First-principles data

| Compound | Space group | Functional | Energy above hull [meV/atom] | Cohesive energy [eV/atom] | Density [g/cm³] | Formation energy with spin-orbit coupling [eV/atom] |
|---|---|---|---|---|---|---|
| Cs<sub>2</sub>TlZrOF<sub>5</sub> | I4mm | DFT-r2SCAN | 27 | 4.78 | 5.22 | -3.128 |